First-principles data

Calculations on the neutral O vacancy (V_O) (next to 2 Ge and 1 Sn) in SnGe2SiO8 (P2) (24-atom supercell, elemental reference states) with r2SCAN yield a ΔE_f of 4.8 eV.
Calculations on a neutral N vacancy (next to 1 Al and 5 Sc) in Sc3AlN4 (C2/m) (32-atom cell, from the pure elements) with PBEsol yield a ΔE_f of 3.6 eV.
Calculations on the neutral S vacancy (V_S) (next to 1 Cd, 1 Mg and 2 Zn) in magnesium cadmium zinc sulfide MgCd2ZnS4 (Pm) (biaxial strain: -1.2%, strain plane: (001) ({10-10} in the hexagonal basis), cell size: 32 atoms, reference: pure elements) with PET-OMat-S+D3(BJ) (machine-learned potential) yield a ΔE_f of 3.3 eV.
With PBEsol, we obtain for the neutral Si vacancy (V_Si) (site 1 of 5) in SnSi5C6 (Cm) (36-atom supercell, elemental reference states) a ΔE_f of 7.0 eV.
With r²SCAN+rVV10, we obtain for a neutral H interstitial (H_i) in InGa2SbAs2 (P3m1) (24-atom supercell, elemental reference states) (remark: doubtful: it includes the strain energy of another functional's geometry) a ΔE_f of 1.4 eV.
Calculations on neutral antisite In on the Al sublattice (In_Al) (site 1 of 2) in scandium indium aluminum nitride Sc2In3Al3N8 (Cmm2) (32-atom supercell, elemental reference states) with PET-OMat-S (machine-learned potential) yield a ΔE_f of 2.8 eV.
With PBE, we obtain for the neutral Mg vacancy (V_Mg) (site 5 of 7) in intermetallic Mg14HfSn (Amm2) (32-atom supercell, elemental reference states) a ΔE_f of 1.0 eV.
With SCAN, we obtain for the neutral Rb vacancy (V_Rb) (4-fold site) in Rb4STe (R-3m) (24-atom supercell, elemental reference states) (remark: doubtful: it includes the strain energy of another functional's geometry) a ΔE_f of 2.9 eV.
Calculations on the neutral Co vacancy (V_Co) in B20 CoSi (P2_13) (in the cobalt-rich limit, using a cell of 32 atoms) with WC (remark: doubtful: it includes the strain energy of another functional's geometry) yield a ΔE_f of 1.5 eV.
Calculations on the neutral Bi vacancy (V_Bi) in B1 YBi (in the yttrium-rich limit, using a cell of 32 atoms) with MACE-MPA-0 (machine-learned potential) yield a ΔE_f of 0.8 eV.
Calculations on the neutral Mg vacancy (V_Mg) in magnesium mercury telluride MgHgTe2 (R3m) (28-atom supercell, elemental reference states) with PBEsol yield a ΔE_f of 3.4 eV.
With r2SCAN, we obtain for a neutral Cu interstitial in NaSnSb (P63mc) (24-atom cell, from the pure elements) (remark: doubtful) a ΔE_f of 1.1 eV.
Calculations on a neutral N interstitial (N_i) in lithium yttrium silver phosphide LiYAgP2 (P2/m) (30-atom supercell, elemental reference states) with vdW-DF-cx (remark: doubtful: it includes the strain energy of another functional's geometry) yield a ΔE_f of 0.3 eV.
Calculations on the neutral Mo vacancy (V_Mo) (site 1 of 2) in tungsten molybdenum nitride WMo3N4 (P-6m2) (32-atom supercell, elemental reference states) with PET-MAD-S 1.6 (machine-learned potential) yield a ΔE_f of 0.1 eV.
Calculations on a neutral Ti vacancy in TiTaNi4 (F-43m) (24-atom cell, from the pure elements) with RPBE (remark: doubtful: it includes the strain energy of another functional's geometry) yield a ΔE_f of 1.8 eV.
Calculations on the neutral Nb vacancy (V_Nb) (next to 3 C and 3 N) in Ta2Nb3CN4 (Cm) (30-atom supercell, elemental reference states) with MACE-MPA-0 (machine-learned potential) yield a ΔE_f of 3.1 eV.
Calculations on a neutral In self-interstitial (In_i) in CuPt-ordered GaInAs2 (R3m) (28-atom supercell, elemental reference states) with r2SCAN (remark: doubtful) yield a ΔE_f of 3.2 eV.
With rVV10, we obtain for neutral antisite Sn on the S sublattice (Sn_S) (5-fold site) in lead tin sulfide PbSnS2 (Amm2) (24-atom supercell, elemental reference states) a ΔE_f of 2.7 eV.
Calculations on the neutral Se vacancy (V_Se) in Ga2TeSe (P-6m2) (32-atom supercell, elemental reference states) with LDA (remark: doubtful: it includes the strain energy of another functional's geometry) yield a ΔE_f of 3.2 eV.
Calculations on neutral antisite As on the P sublattice (As_P) (site 2 of 5) in Ga6P5As (P3m1) (36-atom supercell, elemental reference states) with LDA (remark: doubtful) yield a ΔE_f of 0.2 eV.
With PBE, we obtain for a neutral Ge-on-Si antisite in Ge5Si (Cm) (under +1.5% of biaxial strain in the (11-20) plane ({110} on the underlying cubic axes), 24-atom cell, Ge-rich) a ΔE_f of 0.1 eV.
With PBE+D3(BJ), we obtain for neutral antisite S on the Mo sublattice (S_Mo) in WMoS3Te (P3m1) (24-atom supercell, elemental reference states) a ΔE_f of 5.8 eV.
Calculations on a neutral Cu vacancy in Cu3VSe4 (P-43m) (32-atom cell, from the pure elements) with r2SCAN yield a ΔE_f of 1.1 eV.
With PBE, we obtain for neutral antisite Al on the As sublattice (Al_As) (site 2 of 4) in aluminum gallium arsenide AlGa5As6 (Cm) (36-atom supercell, elemental reference states) a ΔE_f of 2.7 eV.